Calculated properties

| Crystal | Symmetry | Case | Theory | Remark | Result |
|---|---|---|---|---|---|
| sinoite (Si₂N₂O) | - | carbon dopant on a nitrogen site (C_N), total magnetization (μB): 1 for q = 0, 0 for q = -1 | HSE | - | transition level above valence band (0/-1) 2.66 eV; transition level below conduction band (0/-1) 3.93 eV |
| Bi3SbTe6 | R-3m | B on Te's site, an ordered alloy, on the 3a site with 6 Bi neighbours at a mean 3.26 Å | r2SCAN+rVV10 with HSE06 band edges | spin-orbit coupling matters here, and is left out; an unsure finite-size correction; this method missed its lab check | transition level above valence band (+5/-3) 0.31 eV; transition level below conduction band (+5/-3) 0.39 eV |
| single-atom Al adsorbate on free-standing puckered SnS monolayer | - | - | dielectric-dependent range-separated hybrid r2SCAN | the defect holds the carrier little better than the perfect sheet does; the same atoms are lower as another defect; an unsure charge correction; such values missed their lab check | transition level above valence band (-1/-2) 2.93 eV; transition level below conduction band (-1/-2) 0.16 eV; transition level relative to the vacuum level (-1/-2) -2.75 eV |
| m-ZrO₂ | - | chlorine dopant on an oxygen site (Cl_O), 3-fold Zr-coordinated O site, mean distance 2.09 Å, total magnetic moment 1 μB for q = 0 and 0 μB for q = -1 | r²SCAN | one charge would lose its carrier to a band; this method missed its lab check | transition level above valence band (0/-1) 4.21 eV; transition level below conduction band (0/-1) -0.06 eV |
| wurtzite AlN | P6₃mc, No. 186 | calcium dopant on an aluminum site complexed with a nitrogen-site vacancy (Ca_Al–V_N), total magnetization (μB): 0 for q = +2, 1 for q = +1 | HISS | this method missed its lab check | transition level above valence band (+2/+1) 1.92 eV; transition level below conduction band (+2/+1) 4.70 eV |
| corundum (Al₂O₃) | - | germanium dopant on an aluminum site complexed with a magnesium dopant on an aluminum site (Ge_Al–Mg_Al), ground-state structure at each charge state q | DD-r2SCAN | not checked against measurements | transition level above valence band (+1/0) 1.18 eV; pressure coefficient of the transition level's height above the valence band (+1/0) -10 meV/GPa; pressure coefficient of the transition level's depth below the conduction band (+1/0) 60 meV/GPa |
| tin interstitial in amorphous hydrogenated silicon, 10 at.% hydrogen | - | ground-state site in each structural model, averaged over models | r2SCAN+rVV10 on r2SCAN geometries | not checked against measurements; a learned potential made the glass; a charge between them is left out, as it didn't stay on the guest | transition level above valence band (+2/0) 0.26 eV |
| Al1 Ga3 P4 | P4̄3m, No. 215 | rhodium dopant on an aluminum site (Rh_Al), ordered phase of the alloy | DD-RSH-CAM | less sure for a partly filled d or f shell; a charge may not be stable; a lower state may be missing | transition level above valence band (+2/+1) 0.15 eV; transition level below conduction band (+2/+1) 2.23 eV |
| zincblende InP | - | rhenium dopant on an indium site (Re_In), ground-state structure at each charge state q | r²SCAN | - | transition level above valence band (+2/+1) 0.08 eV; pressure coefficient of the transition level's height above the valence band (+2/+1) -29 meV/GPa; pressure coefficient of the transition level's depth below the conduction band (+2/+1) 115 meV/GPa |
| HfZrO4 | Pc | Ga on Hf's site next to N on O's site, an ordered alloy, in its lowest form at each charge | r²SCAN | its two charges lie on unlike sites or axes; not checked against measurements | transition level above valence band (+1/-2) 1.54 eV; pressure coefficient of the transition level's height above the valence band (+1/-2) -1 meV/GPa; pressure coefficient of the transition level's depth below the conduction band (+1/-2) 14 meV/GPa |
| wurtzite GaN | - | arsenic dopant on a nitrogen site complexed with an arsenic dopant on a nitrogen site (As_N–As_N), total magnetization (μB): 0 for q = +2, 1 for q = +1 | r²SCAN | this method missed its lab check | transition level above valence band (+2/+1) 0.53 eV; transition level below conduction band (+2/+1) 1.83 eV |
| hafnon (HfSiO₄) | - | aluminum dopant on a silicon site complexed with a titanium dopant on a hafnium site (Al_Si–Ti_Hf), ground-state structure at each charge state q | HSE | not checked against measurements | transition level above valence band (0/-1) 0.71 eV; pressure coefficient of the transition level's height above the valence band (0/-1) -1 meV/GPa; pressure coefficient of the transition level's depth below the conduction band (0/-1) 26 meV/GPa |